Computed values

formula; symmetry; system; method; result
tetragonal B2PAs; P-4m2; under 4 GPa; SOGGA11; frequency of the lowest Γ-point optical mode (negative values denote imaginary frequencies) 232.3 cm^-1
rhombohedral In2CaP2; R-3m; -; DFT (PBEsol); "frequency of the lowest Γ-point optical mode (negative values denote imaginary frequencies) 63.69 cm^-1; average lattice thermal conductivity at 300 K 6.785 W/(m·K); κL (⊥ c, 300 K) 6.930 W/(m·K); κL along the c axis at 300 K 6.495 W/(m·K); average lattice thermal conductivity of the isotopically pure crystal at 300 K 6.805 W/(m·K)"
cubic RhMnTiGe; F-43m; (001)-plane biaxial strain: +1.6%, cell clamped out of plane; HSE06 hybrid DFT; frequency of the lowest Γ-point optical mode (negative values denote imaginary frequencies) 204.5 cm^-1
monoclinic Sn3CdZnO8; Cm; [010] axis strained by +1.5%, remaining dimensions unchanged; DFT (PBEsol); frequency of the lowest Γ-point optical mode (negative values denote imaginary frequencies) 92.49 cm^-1
rhombohedral AuYSTe; R-3m; -; vdW-DF2; frequency of the lowest Γ-point optical mode (negative values denote imaginary frequencies) -33.97 cm^-1
monoclinic PbK2STe; P21/m; +1.2% [100]/[010] shear strain; DFT (PBEsol); "frequency of the lowest Γ-point optical mode (negative values denote imaginary frequencies) 35.32 cm^-1; average high-frequency dielectric constant 5.661; static refractive index n(0) averaged over directions 2.379"
delafossite AgInO2; R-3m; +2% uniaxial strain along [11-20], other dimensions held; SOGGA; frequency of the lowest Γ-point optical mode (negative values denote imaginary frequencies) 84.37 cm^-1
TaRu4Al3; P4/mmm; -; PET-OMat-S (machine-learned potential); frequency of the lowest Γ-point optical mode (negative values denote imaginary frequencies) 124.0 cm^-1
tetragonal Au3Zr2Ag; P4/mmm; -; PET-OMAD-S (machine-learned potential); frequency of the lowest Γ-point optical mode (negative values denote imaginary frequencies) 60.31 cm^-1
orthorhombic BaN6; Fddd; -; r2SCAN meta-GGA; "frequency of the lowest Γ-point optical mode (negative values denote imaginary frequencies) 48.94 cm^-1; average high-frequency dielectric constant 2.855; static refractive index n(0) averaged over directions 1.690"
trigonal AlB2N3; P3m1; -; DFT (PBEsol); "frequency of the lowest Γ-point optical mode (negative values denote imaginary frequencies) 235.1 cm^-1; average lattice thermal conductivity at 300 K 126.4 W/(m·K); κL (⊥ c, 300 K) 143.5 W/(m·K); average lattice thermal conductivity of the isotopically pure crystal at 300 K 135.7 W/(m·K)"
orthorhombic Cd2SrO3; Immm; -; r2SCAN meta-GGA; frequency of the lowest Γ-point optical mode (negative values denote imaginary frequencies) -125.7 cm^-1
Be3Zn5S7Se; P3m1; -; PET-MAD-S 1.6 (machine-learned potential); "frequency of the lowest Γ-point optical mode (negative values denote imaginary frequencies) 37.13 cm^-1; average lattice thermal conductivity at 300 K 13.36 W/(m·K); κL (⊥ c, 300 K) 15.53 W/(m·K); κL along the c axis at 300 K 9.010 W/(m·K); average lattice thermal conductivity of the isotopically pure crystal at 300 K 14.04 W/(m·K)"
ω-Fe; P6/mmm; -; EAM (force field); frequency of the lowest Γ-point optical mode (negative values denote imaginary frequencies) -193.8 cm^-1
tetragonal ordered ZnSn0.5Si0.5As2; I-42m; under 1.5 GPa; r2SCAN meta-GGA; frequency of the lowest Γ-point optical mode (negative values denote imaginary frequencies) 69.57 cm^-1
orthorhombic CClN; Pmmn; under 3 GPa; rVV10; frequency of the lowest Γ-point optical mode (negative values denote imaginary frequencies) 102.7 cm^-1
tetragonal NaCsSe; P42/mmc; -; r2SCAN meta-GGA; frequency of the lowest Γ-point optical mode (negative values denote imaginary frequencies) -68.09 cm^-1
monoclinic Y2H2O2SeS; Pm; in the In2H2O2SeS lattice; DFT (PBEsol); "frequency of the lowest Γ-point optical mode (negative values denote imaginary frequencies) 25.89 cm^-1; average high-frequency dielectric constant 4.904; static refractive index n(0) averaged over directions 2.215"
orthorhombic AlB3P2Sb2; Cmm2; under 3 GPa; DFT-LDA; frequency of the lowest Γ-point optical mode (negative values denote imaginary frequencies) 103.6 cm^-1
Al2BNP2; Cm; -; r2SCAN meta-GGA; frequency of the lowest Γ-point optical mode (negative values denote imaginary frequencies) 190.7 cm^-1
tetragonal GaPtLaN; P4/nmm; -; HSE06 hybrid DFT; frequency of the lowest Γ-point optical mode (negative values denote imaginary frequencies) 81.05 cm^-1
rhombohedral MgPb4S5; R-3m; under 1 GPa; HISS; frequency of the lowest Γ-point optical mode (negative values denote imaginary frequencies) 33.04 cm^-1
Zn2GaPN4; I-4; +3% biaxial strain in the (001) plane; DFT (PBEsol); frequency of the lowest Γ-point optical mode (negative values denote imaginary frequencies) 166.0 cm^-1
tetragonal Zn2AuCaSi; I4mm; -2.4% uniaxial deformation along [100]; HISS; frequency of the lowest Γ-point optical mode (negative values denote imaginary frequencies) 95.09 cm^-1